| Compound | Space group | Case | Functional | Calculated lowest direct bandgap [eV] |
|---|---|---|---|---|
| tetragonal LiLaV2O7 | I-4m2 | uniaxial strain ∥ [110]: +2% | LDA | 0.418 |
| tetragonal RbPbI2Br | P4/mmm | under 1 GPa | PBE | 1.306 |